Computed values

Compound & Case & Method & Remark & Result \\
\hline
aqueous [Mg(H2PO4)(H2O)5]⁺ & octahedral, singlet, ligand bound by 1 phosphoryl O, protonated at phosphoryl O ×2; ligand, in any protonation state: phosphate & B3LYP-D4/C-PCM with no outer waters & - & O–H distance for the bond involving the most positive hydrogen atom 0.973 angstrom; zero-point energy 423.4 kJ/mol; coordination number of magnesium 6 \\
[MoO$_{2}$Cl(OH)(H$_{2}$O)$_{2}$](aq) & distorted octahedral singlet complex & B3LYP-D4/C-PCM with no outer waters & - & O–H distance for the bond involving the most positive hydrogen atom 0.971 angstrom; zero-point energy 184.4 kJ/mol; coordination number of molybdenum 6 \\
[Ru(C$_{3}$H$_{2}$O$_{4}$)(OH)(H$_{2}$O)$_{3}$](aq) & octahedral, doublet, ligand bound by 2 carboxyl O; ligand, in any protonation state: malonate & B3LYP-D4/C-PCM with no outer waters & - & O–H distance for the bond involving the most positive hydrogen atom 0.973 angstrom; zero-point energy 378.9 kJ/mol; coordination number of ruthenium 6 \\
aqueous [Ni(OH)3(H2O)3] & octahedral, doublet & B3LYP-D4/C-PCM with no outer waters & - & O–H distance for the bond involving the most positive hydrogen atom 0.973 angstrom; zero-point energy 296.9 kJ/mol; coordination number of nickel 6 \\
[Sn(C$_{2}$H$_{4}$NO$_{2}$)(H$_{2}$O)$_{2}$]⁺(aq) & distorted seesaw, singlet, ligand bound by 1 amine N and 1 carboxyl O; ligand, in any protonation state: glycinate & B3LYP-D4/C-PCM with no outer waters & - & O–H distance for the bond involving the most positive hydrogen atom 0.973 angstrom; zero-point energy 310.2 kJ/mol; coordination number of tin 4 \\
aqueous [Sn(C3H2O4)(OH)4]²⁻ & octahedral, singlet, ligand bound by 2 carboxyl O; ligand, in any protonation state: malonate & B3LYP-D4/C-PCM with no outer waters & - & O–H distance for the bond involving the most positive hydrogen atom 0.969 angstrom; zero-point energy 275.4 kJ/mol; coordination number of tin 6 \\
aqueous species Y(C$_{2}$H$_{3}$O$_{2}$)(H$_{2}$O)$_{6}$²⁺ & dodecahedral, singlet, ligand bound by 2 carboxyl O; ligand, in any protonation state: acetate & B3LYP-D4/C-PCM with no outer waters & - & O–H distance for the bond involving the most positive hydrogen atom 0.971 angstrom; zero-point energy 511.3 kJ/mol; coordination number of yttrium 8 \\
[SnF$_{5}$(H$_{2}$O)]⁻ anion in water & octahedral, S = 0 & B3LYP-D4/C-PCM with no outer waters & - & O–H distance for the bond involving the most positive hydrogen atom 0.975 angstrom; zero-point energy 89.4 kJ/mol; coordination number of tin 6 \\
[NbOF(OH)$_{2}$(H$_{2}$O)$_{2}$](aq) & distorted octahedral singlet complex & B3LYP-D4/C-PCM with no outer waters & - & O–H distance for the bond involving the most positive hydrogen atom 0.972 angstrom; zero-point energy 207.2 kJ/mol; coordination number of niobium 6 \\
aqueous [Mn(C6H5N3)(H2O)5]²⁺ & octahedral, sextet, ligand bound by 1 ring N, protonated at ring N; ligand, in any protonation state: benzotriazole & B3LYP-D4/C-PCM with no outer waters & - & O–H distance for the bond involving the most positive hydrogen atom 0.971 angstrom; zero-point energy 599.5 kJ/mol; coordination number of manganese 6 \\
[NbF$_{5}$(OH)]⁻ anion in water & octahedral, S = 0 & B3LYP-D4/C-PCM with no outer waters & - & O–H distance for the bond involving the most positive hydrogen atom 0.966 angstrom; zero-point energy 57.4 kJ/mol; coordination number of niobium 6 \\
[Fe(CN)$_{4}$(H$_{2}$O)$_{2}$]⁻ anion in water & octahedral, doublet, ligand bound by 4 C; ligand, in any protonation state: cyanide & B3LYP-D4/C-PCM with no outer waters & - & O–H distance for the bond involving the most positive hydrogen atom 0.972 angstrom; zero-point energy 220.8 kJ/mol; coordination number of iron 6 \\
[Ru(HPO$_{4}$)(H$_{2}$O)$_{5}$]⁺(aq) & octahedral, doublet, ligand bound by 1 phosphoryl O, protonated at phosphoryl O; ligand, in any protonation state: phosphate & B3LYP-D4/C-PCM with no outer waters & - & O–H distance for the bond involving the most positive hydrogen atom 0.974 angstrom; zero-point energy 409.5 kJ/mol; coordination number of ruthenium 6 \\
aqueous [Zn(C4H4O6)(H2O)5] & octahedral, singlet, ligand bound by 1 carboxyl O, protonated at alcohol O ×2; ligand, in any protonation state: L-tartrate & B3LYP-D4/C-PCM with no outer waters & - & O–H distance for the bond involving the most positive hydrogen atom 0.971 angstrom; zero-point energy 564.7 kJ/mol; coordination number of zinc 6 \\
aqueous species Co(NH$_{3}$)$_{4}$(H$_{2}$O)$_{2}$²⁺ & octahedrally coordinated, quartet spin state & B3LYP-D4/C-PCM with no outer waters & - & O–H distance for the bond involving the most positive hydrogen atom 0.970 angstrom; zero-point energy 524.0 kJ/mol; coordination number of cobalt 6 \\
[SnCl(H$_{2}$O)$_{5}$]3+ in water & octahedral, S = 0 & B3LYP-D4/C-PCM with no outer waters & - & O–H distance for the bond involving the most positive hydrogen atom 0.979 angstrom; zero-point energy 336.5 kJ/mol; coordination number of tin 6 \\
[AsO$_{2}$(C$_{2}$H$_{3}$O$_{2}$)(OH)]⁻ anion in water & distorted tetrahedral, singlet, ligand bound by 1 carboxyl O; ligand, in any protonation state: acetate & B3LYP-D4/C-PCM with no outer waters & - & O–H distance for the bond involving the most positive hydrogen atom 0.974 angstrom; zero-point energy 184.0 kJ/mol; coordination number of arsenic 4 \\
[Ge(OH)$_{3}$(H$_{2}$O)$_{2}$]⁺(aq) & trigonal-bipyramidal geometry, singlet state & B3LYP-D4/C-PCM with no outer waters & - & O–H distance for the bond involving the most positive hydrogen atom 0.975 angstrom; zero-point energy 241.9 kJ/mol; coordination number of germanium 5 \\
[TeCl$_{2}$(OH)$_{2}$(H$_{2}$O)](aq) & distorted square pyramidal, S = 0 & B3LYP-D4/C-PCM with no outer waters & - & O–H distance for the bond involving the most positive hydrogen atom 0.972 angstrom; zero-point energy 135.3 kJ/mol; coordination number of tellurium 5 \\
[Pd(NH$_{3}$)(OH)(H$_{2}$O)$_{2}$]⁺(aq) & square planar, spin multiplicity 1 & B3LYP-D4/C-PCM with no outer waters & - & O–H distance for the bond involving the most positive hydrogen atom 0.973 angstrom; zero-point energy 270.1 kJ/mol; coordination number of palladium 4 \\
[Mo(OH)$_{5}$(H$_{2}$O)]⁻ anion in water & distorted octahedral, triplet & B3LYP-D4/C-PCM with no outer waters & - & O–H distance for the bond involving the most positive hydrogen atom 0.971 angstrom; zero-point energy 231.7 kJ/mol; coordination number of molybdenum 6 \\
aqueous [FeF3(H2O)3] & octahedral, sextet & B3LYP-D4/C-PCM with no outer waters & - & O–H distance for the bond involving the most positive hydrogen atom 0.972 angstrom; zero-point energy 207.5 kJ/mol; coordination number of iron 6 \\
aqueous [Al(H3SiO4)2(H2O)4]⁺ & octahedral, singlet, ligand bound by 2 O, protonated at O ×6; ligand, in any protonation state: silicate & B3LYP-D4/C-PCM with no outer waters & - & O–H distance for the bond involving the most positive hydrogen atom 0.971 angstrom; zero-point energy 521.7 kJ/mol; coordination number of aluminum 6 \\
aqueous [GeF2(OH)2(H2O)2] & octahedral, singlet & B3LYP-D4/C-PCM with no outer waters & - & O–H distance for the bond involving the most positive hydrogen atom 0.973 angstrom; zero-point energy 213.5 kJ/mol; coordination number of germanium 6 \\
[RuF4(H2O)2]²⁻ anion in water & octahedrally coordinated, singlet spin state & B3LYP-D4/C-PCM with no outer waters & - & O–H distance for the bond involving the most positive hydrogen atom 0.971 angstrom; zero-point energy 146.5 kJ/mol; coordination number of ruthenium 6 \\
aqueous species Pd(C$_{2}$H$_{8}$N$_{2}$)(H$_{2}$O)$_{2}$²⁺ & square planar, singlet, ligand bound by 2 amine N; ligand, in any protonation state: ethylenediamine & B3LYP-D4/C-PCM with no outer waters & - & O–H distance for the bond involving the most positive hydrogen atom 0.974 angstrom; zero-point energy 440.7 kJ/mol; coordination number of palladium 4 \\
[PtCl4(H2O)2] dissolved in water & octahedrally coordinated, singlet spin state & B3LYP-D4/C-PCM with no outer waters & - & O–H distance for the bond involving the most positive hydrogen atom 0.977 angstrom; zero-point energy 147.1 kJ/mol; coordination number of platinum 6 \\
aqueous [InCl4(H2O)2]⁻ & distorted octahedral, singlet & B3LYP-D4/C-PCM with no outer waters & - & O–H distance for the bond involving the most positive hydrogen atom 0.972 angstrom; zero-point energy 136.8 kJ/mol; coordination number of indium 6 \\
aqueous [SbF2(OH)(H2O)2] & distorted square pyramidal, singlet & B3LYP-D4/C-PCM with no outer waters & - & O–H distance for the bond involving the most positive hydrogen atom 0.971 angstrom; zero-point energy 164.3 kJ/mol; coordination number of antimony 5 \\
[Sr(C$_{2}$H$_{3}$O$_{2}$)(H$_{2}$O)$_{8}$]⁺(aq) & capped square antiprismatic, singlet, ligand bound by 1 carboxyl O; ligand, in any protonation state: acetate & B3LYP-D4/C-PCM with no outer waters & - & O–H distance for the bond involving the most positive hydrogen atom 0.970 angstrom; zero-point energy 627.2 kJ/mol; coordination number of strontium 9 \\
[NiCl$_{3}$(H$_{2}$O)$_{3}$](aq) & octahedral, S = 1/2 & B3LYP-D4/C-PCM with no outer waters & spin-contaminated & O–H distance for the bond involving the most positive hydrogen atom 0.974 angstrom; zero-point energy 205.5 kJ/mol; coordination number of nickel 6 \\
[Ni(C$_{2}$H$_{8}$N$_{2}$)(OH)(H$_{2}$O)$_{3}$]⁺(aq) & octahedral, triplet, ligand bound by 2 amine N; ligand, in any protonation state: ethylenediamine & B3LYP-D4/C-PCM with no outer waters & - & O–H distance for the bond involving the most positive hydrogen atom 0.971 angstrom; zero-point energy 527.5 kJ/mol; coordination number of nickel 6 \\